* Ga3AlP4 [P-43m], Pd on Al's site, an ordered alloy: r2SCAN with HSE06 band edges (remark: such peaks were too low in GaN) Eem (radiative e⁻ capture, initial charge 0) 1.14 eV
* B-niobium pentoxide, Cu-for-Nb substitution: r2SCAN with HSE06 band edges (remark: such peaks were too low in GaN; this method missed its lab check on levels) luminescence band maximum for radiative capture of a hole by the defect with charge -3 1.70 eV
* ferroelectric LiTaO3 [R3c], Nb on Ta's site: r2SCAN with HSE06 band edges (remark: the carriers may be the host's own; a charge may not be stable; such peaks were too low in GaN) Eem (radiative e⁻ capture, initial charge +3) 3.17 eV
* stibnite antimony trisulfide [Pnma], W-for-Sb substitution, 4c Wyckoff site, 5 S neighbors, mean distance 2.70 Å: r2SCAN+rVV10 with HSE06 band edges (remark: a charge may not be stable; such peaks were too low in GaN) luminescence band maximum for radiative capture of a hole by the defect with charge +1 0.72 eV
* HZO (HfZrO4) [P2_1], Sr-for-Hf substitution, ordered alloy: r2SCAN with HSE06 band edges + a polaron self-interaction correction (remark: a charge may not be stable; such peaks were too low in GaN) Eem (radiative e⁻ capture, initial charge -1) 3.06 eV
* InAlP2 [P-4m2], W-for-In substitution: r2SCAN with HSE06 band edges (remark: such peaks were too low in GaN) luminescence band maximum for radiative capture of a hole by the defect with charge 0 1.32 eV
* luzonite Ga3AlAs4, Hf-for-Al substitution, ordered alloy: r2SCAN with HSE06 band edges (remark: such peaks were too low in GaN; this method missed its lab check on levels) luminescence band maximum for radiative capture of a hole by the defect with charge 0 1.32 eV
* alpha-beryllium oxide, Se-for-O substitution: r2SCAN with HSE06 band edges (remark: such peaks were too low in GaN) Eem (radiative e⁻ capture, initial charge +1) 5.71 eV
* MgZnSe2 [P-4m2], Ti interstitial, ordered alloy: r2SCAN+rVV10 with HSE06 band edges (remark: a lower state may be missing; such peaks were too low in GaN) luminescence band maximum for radiative capture of a hole by the defect with charge +1 1.29 eV
* tetragonal BaTiO3 [P4mm], Gd on Ti's site: r2SCAN with HSE06 band edges + a polaron self-interaction correction (remark: the perfect host is probably unstable at 0 K; a charge may not be stable; such peaks were too low in GaN; this method missed its lab check on levels) Eem (radiative e⁻ capture, initial charge 0) 2.04 eV
* Pb2ZrTiO6 [R3m], interstitial Au: r2SCAN with HSE06 band edges (remark: a lower state may be missing; such peaks were too low in GaN) Eem (radiative e⁻ capture, initial charge +3) 0.98 eV
* InAl3P4 [P-43m], O on P's site, an ordered alloy: r2SCAN with HSE06 band edges (remark: such peaks were too low in GaN; this method missed its lab check on levels) luminescence band maximum for radiative capture of a hole by the defect with charge -1 0.80 eV
* ScAl7N8 [Cm], Ar interstitial, ordered alloy: r2SCAN with HSE06 band edges (remark: the carriers may be the host's own; a lower state may be missing; a charge may not be stable; not converged with the cell's size; such peaks were too low in GaN) Eem (radiative e⁻ capture, initial charge +1) 2.41 eV
* cubic gallium phosphide, Ce-for-Ga substitution: r2SCAN with HSE06 band edges (remark: such peaks were too low in GaN; not checked against measurements) Eem (radiative e⁻ capture, initial charge +1) 1.61 eV
* MgZn7Se8 [F-43m], Co on Zn's site, an ordered alloy, on the 4b site with 4 Se neighbours at a mean 2.47 Å: r2SCAN with HSE06 band edges (remark: such peaks were too low in GaN; this method missed its lab check on levels) luminescence band maximum for radiative capture of a hole by the defect with charge -1 2.11 eV
* alpha-arsenic triselenide, vanadium-for-As substitution, 4e Wyckoff site, 3 Se neighbours, mean distance 2.42 Å: r2SCAN+rVV10 with HSE06 band edges (remark: such peaks were too low in GaN; this method missed its lab check on levels) luminescence band maximum for radiative capture of a hole by the defect with charge -1 1.12 eV
* CuAu-ordered GaAlAs2 [P-4m2], Re on Ga's site, an ordered alloy: r2SCAN with HSE06 band edges (remark: such peaks were too low in GaN) Eem (radiative e⁻ capture, initial charge +1) 1.13 eV
* Zn4SeS3 [P-43m], Ce-for-Zn substitution, ordered alloy: r2SCAN with HSE06 band edges (remark: such peaks were too low in GaN; not checked against measurements) luminescence band maximum for radiative capture of a hole by the defect with charge 0 2.42 eV
* silicon carbodiimide nitride (Si2CN4) [Aea2], Nb-for-C substitution: r2SCAN with HSE06 band edges (remark: a charge may not be stable; such peaks were too low in GaN; this method missed its lab check on levels) luminescence band maximum for radiative capture of a hole by the defect with charge 0 1.53 eV
* Mg3CdTe4 [P-43m], Pb-for-Cd substitution, ordered alloy: r2SCAN+rVV10 with HSE06 band edges (remark: such peaks were too low in GaN) Eem (radiative e⁻ capture, initial charge +1) 1.69 eV
* InAl7N8 [Cm], Mn interstitial, ordered alloy: r2SCAN with HSE06 band edges (remark: a lower state may be missing; an unsure finite-size correction; such peaks were too low in GaN) Eem (radiative e⁻ capture, initial charge +3) 2.95 eV
* cubic lanthanum oxide, Ru interstitial: r2SCAN with HSE06 band edges (remark: a lower state may be missing; such peaks were too low in GaN) Eem (radiative e⁻ capture, initial charge +3) 2.21 eV